Formula  Space group  System  Method  Remark  Result
the reaction Al(Me-amd)(CH3)2* → Al(CH3)2* + Me-amd* on Al-terminated RuAl(100)  -  Me-amd: N,N'-dimethylacetamidinate  r²SCAN+rVV10//rev-vdW-DF2  the same calculation in rev-vdW-DF2 missed its lab check  intrinsic activation energy of the surface step, from the adsorbed reactant 0.75 eV; transition-state level on the energy profile, with the gas-phase reactant as zero -1.15 eV
random bcc W0.25Ta0.75 alloy  -  -  r2SCAN meta-GGA  -  mean QTAIM (Bader) charge of Ta 0.23 e; mean QTAIM (Bader) charge of W -0.69 e
tetragonal TiBaO$_3$  P4mm, no. 99  Ta$_{\mathrm{i}}$ defect  r2SCAN meta-GGA  the perfect host is probably unstable at 0 K; a lower state may be missing; the spin is unsure; the guest may have taken a host atom's site  number of unpaired electrons per defect of charge +5 0.0; number of unpaired electrons per defect of charge +4 1
zinc-blende GaAs  -  Zr$_{\mathrm{Ga}}$ defect, charge +1, atom: Ga with 4 As at 2.44 to 2.48 Å, 4.1 Å from the defect  PBEsol ΔSCF on r²SCAN geometries  such values missed their lab check, which had only other elements; one k-point can split like atoms by about 0.3 eV  E$_B$(Ga 2p) − E$_B$(Ga 2p, perfect crystal) 0.25 eV
dried amorphous SiO2, with strained, exposed Si and 1.4 free OH per nm²  -  reaction [C4H9S]* + MoCl5 → Cl* + [C4H9S]MoCl4 at a full inhibitor layer of butanethiol (bound by BuSH → C4H9S* + H*; 0.7 per nm²), 1.45 nm² cell  optB88-vdW//r²SCAN+rVV10  not checked against measurements; one patch of a glass that a learned potential made; the slab has a lower form  ΔE, separated reactants → adsorbed products -1.01 eV; ΔE$_{rxn}$ (separated reactants → separated products) -0.19 eV
gaseous SiHMe3  -  name: trimethylsilane  binary-encounter-Bethe (BEB) theory on Hartree-Fock orbitals with an ωB97M-V threshold  not checked against measurements  maximum total electron ionization cross section σ$_{max}$ 12.6 Å²; electron impact energy at maximum σ$_{ion}$ 70 eV
a single C adatom on monolayer MoS2  -  -  DFT (PBEsol)  the same calculation in r2SCAN+rVV10 missed its lab check on barriers; the adatom is metastable, as it's lower once it enters or rearranges the surface; it may sink or react before it hops; assumes that the spin changes freely along the path  E$_a$ for hopping along the fast-diffusion direction 0.366 eV
4H-SiC  P6$_3$mc, no. 186  F$_{\mathrm{C}}$–O$_{\mathrm{i}}$ complex, 4H polytype, charge 0, spin 1/2, on the quasi-cubic site of C, about Cs symmetry, nucleus: Si with 4 C at 1.88 to 1.92 Å, 2.85 Å from the atom with the most spin, mean of 2 alike  PBEsol on HSE06 geometries  probably depends on the cell's size; the isotropic part lacks core polarization  ²⁹Si Fermi contact term -27.5 MHz; ²⁹Si dipolar hyperfine coupling T (A∥ = a$_{iso}$ + 2T) -2.26 MHz
pseudomorphic Ag on bare TiN(111), ending in Ti  -  -  DFT (PBEsol)  the same calculation in r2SCAN+rVV10 missed its lab check on wetting; the slab's magnetism may be an artefact  energy per atom to add ML 1, referenced to strain-free bulk metal (negative if wetting) -0.59 eV; layer-resolved formation energy per atom, ML 2, relative to unstrained bulk metal -0.01 eV; layer-resolved formation energy per atom, ML 3, relative to unstrained bulk metal 0.07 eV; γ(1 ML/substrate) − γ(bare substrate), with μ$_{metal}$ = E$_{bulk}$ -1.21 J m-2; E$_b$(1 ML) = (E$_{slab}$ + N E$_{atom}$ − E$_{ML}$/slab)/N 3.67 eV
AlN (10$\bar{1}$0) surface, otherwise clean  -  reaction In(CH3)3(g) + NH2* → NH(In(CH3)2)* + CH4(g) (exchange with a surface group; the two bonds swap partners) at a surface Al atom, a neighbouring N bears H, 1.23 nm² cell  rev-vdW-DF2//r²SCAN+rVV10  not checked against measurements; the reference surface relaxed to a lower form; the surface rearranged as it relaxed  E$_a$ (relative to the adsorbed state) 1.69 eV; saddle-point energy relative to the separated reactants -0.40 eV
monoclinic HfO$_2$  -  B$_{\mathrm{Hf}}$ defect, charge +1, spin 1, about C1 symmetry, nucleus: Hf with 7 O at 2.03 to 2.20 Å, 4.39 Å from the atom with the most spin  HSE06 hybrid DFT  a lower, rearranged state exists; the isotropic part lacks core polarization  principal component of A(¹⁷⁷Hf) with the smallest absolute value -11.2 MHz; ¹⁷⁷Hf A-tensor eigenvalue of intermediate magnitude -11.9 MHz; largest-magnitude principal value of the ¹⁷⁷Hf hyperfine tensor -12.7 MHz
adsorbed CF$_2$O on Ru(0001)  -  -  detailed balance with unit sticking on r²SCAN+rVV10//rev-vdW-DF2  the same calculation in rev-vdW-DF2 missed its lab check on binding energies; some starts fell apart, so it may be short-lived  log₁₀ of the desorption rate coefficient in s⁻¹ at 200 °C 5.5; log₁₀ of the desorption rate coefficient in s⁻¹ at 300 °C 7.5; log₁₀ of the desorption rate coefficient in s⁻¹ at 400 °C 8.9